Computed values

Task: estimate the GGA-PBEsol result for the sodium lead antimonide NaPbSb (P6₃mc, #186).
Answer: volume per atom 31.6 Å^3/atom

Q: What does HSE give for intermetallic Ir₂NiGa (P4/mmm, #123)?
A: The elastic stiffness c13 is 248.2 GPa, the elastic stiffness c33 is 330.5 GPa, the elastic stiffness c44 is 181.9 GPa, the polycrystalline Poisson's ratio ν (Hill average) is 0.329, the longitudinal sound speed in the polycrystalline material is 5.069 km/s and the shear sound speed (polycrystalline) is 2.560 km/s.